atomic B on the Rh(111) surface, 1.8 B atoms/nm², most stable site / rev-vdW-DF2 / B vibrational frequency (lowest of three modes, frozen lattice): 461 1/cm / B vib. freq. (fixed host, 2nd highest of 3 modes): 462 1/cm / B vibrational frequency (highest of three modes, frozen lattice): 564 1/cm
atomic B on the Si-terminated C54-TiSi2(111) surface, axes a < b < c, 1.5 B atoms/nm², most stable site / rev-vdW-DF2 (remark: the clean surface is partly reconstructed) / B vibrational frequency (lowest of three modes, frozen lattice): 360 1/cm / B vib. freq. (fixed host, 2nd highest of 3 modes): 567 1/cm / B vibrational frequency (highest of three modes, frozen lattice): 752 1/cm